Q: What does HISS give for an O vacancy with added N near the interface of amorphous Al2O3 on amorphous In3GaZn2O8 (0.4 Å into the amorphous Al2O3 from interface 1) (remark: one site in one model; shallow levels aren't counted)?
A: The q(EF = E_VBM), a-In₃GaZn₂O₈ is 2 e and the stable charge state with the Fermi level at the conduction band minimum of a-In₃GaZn₂O₈ is -1 e.

Task: estimate the HISS result for V_O near the a-HfO₂/a-In₃GaZn₂O₈ interface (z = 0.4 Å into a-HfO₂ (z = 0 at interface 1), bonding neighbors: 2 Hf, 1 In, 1 Zn) (remark: one site in one model; shallow levels aren't counted; includes a wider rearrangement of the stack; a lower structure may be missing).
Answer: q(EF = E_VBM), a-In₃GaZn₂O₈ 2 e and stable charge state with the Fermi level at the conduction band minimum of a-In₃GaZn₂O₈ 0.00 e